Compound	Space group	System	Method	Remark	Result
orthorhombic TaPd2	Immm, orthorhombic	-2.25% axial strain along [001] at fixed cross-section	OFR2	-	electronic DOS in a window of about ±0.2 eV centered on the Fermi energy 0.571 states/eV per atom; ⟨v_F⟩ 5.324 10⁵ m/s; strain energy 9.995 meV/atom; σ_uniaxial (tensile > 0) -9.515 GPa
cubic Pt6AgSb	Fm-3m, cubic	-	HSE06 hybrid DFT	-	electronic DOS in a window of about ±0.2 eV centered on the Fermi energy 0.486 states/eV per atom; Hill-averaged shear modulus G_H 52.70 GPa; isotropic Young's modulus in the Voigt–Reuss–Hill (VRH) scheme 146.5 GPa; elastic stiffness constant C11 273.7 GPa; elastic stiffness constant C12 197.1 GPa; elastic stiffness constant C44 65.24 GPa
hexagonal Ba2CuZnGe2	P-6m2, hexagonal	fixed Ba2CuZnSn2 cell	rSCAN	-	electronic DOS in a window of about ±0.2 eV centered on the Fermi energy 0.645 states/eV per atom
monoclinic ZrNbSe4	P2/m, monoclinic	-	HSE06+D3(BJ)	-	electronic DOS in a window of about ±0.2 eV centered on the Fermi energy 0.328 states/eV per atom
Mg2Pt3Si	R-3m	on the lattice of Mg2Ni3Si	AM05	-	electronic DOS in a window of about ±0.2 eV centered on the Fermi energy 0.244 states/eV per atom
Mg2ScPd3	P4/mmm	-1.5% uniaxial strain along [110]	AM05	-	electronic DOS in a window of about ±0.2 eV centered on the Fermi energy 0.459 states/eV per atom; σ_uniaxial (tensile > 0) -2.174 GPa
cubic MnAu2Ga	Fm-3m, cubic	+2.4% [110] uniaxial strain	PBEsol+SOC	-	electronic DOS in a window of about ±0.2 eV centered on the Fermi energy 0.421 states/eV per atom; largest single-site spin moment (m_max) 3.809 μB; magnitude of the largest atomic orbital magnetic moment 0.014 μB
hcp aluminum	-	+2.4% shear, axes [1-100] and [0001]	HSE06 hybrid DFT	-	electronic DOS in a window of about ±0.2 eV centered on the Fermi energy 0.371 states/eV per atom; ⟨v_F⟩ 16.32 10⁵ m/s; strain energy 0.772 meV/atom; shear stress σ_s 0.281 GPa
Hf2NbSe2Te4	P3m1	+1.5% uniaxial strain along [11-20]	DFT-LDA	-	electronic DOS in a window of about ±0.2 eV centered on the Fermi energy 0.405 states/eV per atom; strain energy 1.725 meV/atom; σ_uniaxial (tensile > 0) 1.397 GPa
In4BiSb2Se	I-42m	-	BEEF-vdW	-	electronic DOS in a window of about ±0.2 eV centered on the Fermi energy 0.278 states/eV per atom
monoclinic Sn2GePb5	Pm, monoclinic	-	HSE06 hybrid DFT	-	electronic DOS in a window of about ±0.2 eV centered on the Fermi energy 0.137 states/eV per atom
TiTaCu2	P-6m2	-	r2SCAN meta-GGA	-	electronic DOS in a window of about ±0.2 eV centered on the Fermi energy 0.986 states/eV per atom; polarization-averaged intraband plasma energy 4.494 eV; bare in-plane plasma frequency ω_p,ab 4.319 eV; intraband plasma frequency ω_p (E ∥ c) 4.824 eV; ρ_0λ averaged over transport directions 9.342 10⁻¹⁶ Ω m²; (ρλ)_ab 9.762 10⁻¹⁶ Ω m²
SrCu	Cmcm	-	HSE06 hybrid DFT	-	electronic DOS in a window of about ±0.2 eV centered on the Fermi energy 0.463 states/eV per atom; ⟨v_F⟩ 5.931 10⁵ m/s
tetragonal Ca2MgY	P4mm, tetragonal	-	WC	-	electronic DOS in a window of about ±0.2 eV centered on the Fermi energy 1.425 states/eV per atom; ⟨v_F⟩ 1.886 10⁵ m/s
orthorhombic BaIrO2	Cmcm, orthorhombic	-	GGA-PBEsol	-	electronic DOS in a window of about ±0.2 eV centered on the Fermi energy 0.389 states/eV per atom
orthorhombic ordered Hf0.2Zr0.8	Immm, orthorhombic	ε_biax = +2% in the (010) plane	HSE06 hybrid DFT	-	electronic DOS in a window of about ±0.2 eV centered on the Fermi energy 0.611 states/eV per atom; strain energy 11.67 meV/atom; mean in-plane stress (negative in compression) 3.900 GPa
HfPt2Au	I4/mmm	-	GGA-PBEsol	-	electronic DOS in a window of about ±0.2 eV centered on the Fermi energy 0.292 states/eV per atom; ⟨v_F⟩ 6.793 10⁵ m/s; Hill-averaged shear modulus G_H 95.30 GPa; isotropic Young's modulus in the Voigt–Reuss–Hill (VRH) scheme 251.2 GPa; elastic stiffness constant C11 307.7 GPa; elastic stiffness constant C12 189.0 GPa
monoclinic InGaNSb	Pm, monoclinic	-	HSE06 hybrid DFT	doubtful	electronic DOS in a window of about ±0.2 eV centered on the Fermi energy 0.227 states/eV per atom
tetragonal LiGa2Ge	P4/mmm, tetragonal	-	WC	-	electronic DOS in a window of about ±0.2 eV centered on the Fermi energy 0.294 states/eV per atom
hexagonal Y2NS	P6_3/mmc, hexagonal	fixed Sc2NS cell	DFT-LDA	-	electronic DOS in a window of about ±0.2 eV centered on the Fermi energy 0.285 states/eV per atom
hexagonal MgTi2B6	P6/mmm, hexagonal	-	r2SCAN+SOC	-	electronic DOS in a window of about ±0.2 eV centered on the Fermi energy 0.195 states/eV per atom
cubic ordered W0.625Mo0.375	Im-3m, cubic	fixed Ta5Mo3 cell	GGA-PBEsol	-	electronic DOS in a window of about ±0.2 eV centered on the Fermi energy 0.509 states/eV per atom
tetragonal LaAg2GeSi	I4mm, tetragonal	ε_biax = -1.2% in the (001) plane	GGA-PBEsol	-	electronic DOS in a window of about ±0.2 eV centered on the Fermi energy 0.241 states/eV per atom; strain energy 2.730 meV/atom; mean in-plane stress (negative in compression) -1.993 GPa
rhombohedral Sr2Zn3Ge	R-3m, rhombohedral	-	optB88-vdW	-	electronic DOS in a window of about ±0.2 eV centered on the Fermi energy 0.555 states/eV per atom